The reaction Al-O + HF → Al-F + H-O of one molecule with one Al-O bond in non-crystalline LaAlO3 (empty site before the molecule arrives, a chosen 1.79 Å Al–O bond whose attacked Al is bonded to 4 O and whose leaving O is bonded to 2 Al and 1 La at 93° and 126° to it) was studied in r2SCAN+rVV10 (remark: a learned potential made the glass), where its QTAIM charge of the attacked Al center equals 2.47 e and its net Bader charge on the departing O equals -1.63 e.